DFT results

| Crystal | Symmetry | Case | Method | Remark | Result |
|---|---|---|---|---|---|
| the gas-phase reaction Sc(MeCp)3 + HF → Sc(MeCp)2F + MeCpH | - | - | r2SCAN-D4//PBE0-D3(BJ) | not checked against measurements | heat of reaction at 298 K (ΔH, negative if exothermic) -114.7 kJ mol⁻¹ |
| La-doped HfO2/SiO2 on Si(001) | - | O atom (bonded to 2 Si at 1.61 to 1.62 Å with an angle of 130°; 1.3 Å into the amorphous SiO2 from the SiO2/HfO2 interface nearest the channel's upper face) in a stack | HSE06 ΔSCF | atoms' shifts narrowly missed their lab check; one small model of the interface | O 1s core-electron binding-energy shift ΔEb against the interior average of the amorphous SiO2 on the top face of the channel 0.23 eV |
| first intermediate in the aqueous cleavage of the Si-Si bond of SiH(OSiH3)(SiH3)-SiH3 (a cluster model of silicon's native oxide) by HF2⁻ | - | 3 further explicit waters, etchant at 1 mol/L, associative path; at this point: adduct | B3LYP-D4/C-PCM | - | Si(central)–Si(leaving) bond length 2.352 Å; Si–F bond distance (new bond) 1.916 Å; angle between the newly bound group and the leaving group at the reaction center 84 ° |
| K adatom on free-standing single-layer hexagonal BN with an SW defect | - | adsorbed from above, 72-atom sheet supercell | r2SCAN+rVV10 | the atom heals the defect | HOMO energy relative to the vacuum level on the atom's side -2.57 eV; E_LUMO − E_vac (atom side) -1.73 eV |
| tetragonal PbTiO3 | P4mm | C on Ti's site, in the growth that favours it most, with chemical potentials relative to the elements of -2.63 eV for C and -7.92 eV for Ti | r2SCAN with HSE06 band edges | not checked against measurements | E_form at the VBM (q = +2) 1.45 eV; E_form at the VBM (q = +1) 1.86 eV; E_form at the VBM (q = 0) 1.67 eV; E_form at the VBM (q = -1) 5.55 eV; E_form at the VBM (q = -2) 7.89 eV; midgap formation energy 1.67 eV |
| substitutional Sn on the Al site at the Σ3 (112)[1-10] symmetric tilt grain boundary of CsCl-type RuAl | - | one solute per 0.87 nm² of boundary area | r²SCAN | not checked against measurements; the host has moments that may be an artifact | Δ(2γ_int) per solute atom in the Rice-Wang model, solute at its most stable site on either fracture surface (negative = embrittling) -1.47 eV; segregation-induced change in ideal work of fracture per unit area, solute at its most stable site on either fracture surface -0.27 J/m²; surface binding energy of the solute with respect to a substitutional site in bulk RuAl, most stable site on either fracture surface, negative for binding -1.55 eV |
| 2H-WS2 | P63/mmc, No. 194 | interstitial Au, μi = μi(pure element) for every species | rev-vdW-DF2 with HSE06 band edges | a lower state may be missing; not checked against measurements | midgap formation energy 3.04 eV; stable charge state q at midgap EF 1 e |
| tetragonal (P42/nmc) HfO2 with Lu on 12.5% of the cation sites and Ta on 12.5% of the cation sites | - | stress-free, one quasi-random Hf24Lu4Ta4O64 cell | PBEsol | not checked against measurements; the tetragonal cell is distorted, and is tetragonal only on average | average ion-clamped dielectric constant ε∞ 5.20 |
| hydroxylated monoclinic ZrO2(-111), with 4.5 bridging OH per nm² | - | reaction O-Hf(NEtMe)3* + H2O → O-Hf(NEtMe)2(OH)* + HNEtMe (co-reactant's ligand exchange; following O-H* + Hf(NEtMe)4 → O-Hf(NEtMe)3* + HNEtMe; the grafted Hf is bonded to two O of the surface), 1.33 nm² cell | rev-vdW-DF2//r2SCAN+rVV10 | r2SCAN+rVV10 missed its lab check on barriers; a higher saddle may lie on the way; the barrier may be largely the molecule's release from another site | forward reaction barrier from the adsorbed state 1.05 eV; transition state energy with respect to the isolated reactants -0.09 eV; reverse activation energy from the adsorbed products 0.64 eV |
| gas-phase dissociative ionization e⁻ + GaMe2(OSiMe3) → GaMe2 + OSiMe3⁺ (rearranged) + 2 e⁻ | - | - | B2GP-PLYP-D3(BJ)//ωB97X-D3(BJ) | not checked against measurements | 0 K thermochemical threshold energy 10.88 eV |
| one Pt adatom on free-standing monolayer h-BN with a four-atom hole (one N and its three neighbours) whose 6 rim atoms each carry one H | - | - | rev-vdW-DF2 on r2SCAN+rVV10 geometries | not checked against measurements | cross-layer diffusion barrier starting at the landing site 1.07 eV |
| a-InGaO (In:Ga = 3:1) | - | O atom (of a hydroxyl; neighbours In at 2.20 Å (which has 6 O), In at 2.27 Å (6 O), In at 2.37 Å (5 O); H at 0.977 Å; 0.98 Å from the defect) at interstitial H (charge +1; as a hydroxyl; nearest metals In at 2.5 Å, In at 2.7 Å, In at 2.7 Å, In at 2.9 Å and In at 3.2 Å) | LAK on r2SCAN geometries | such values missed their lab check; a learned potential made the glass | oxygen-17 quadrupolar coupling C_Q -6.10 MHz; EFG tensor asymmetry 0.47 |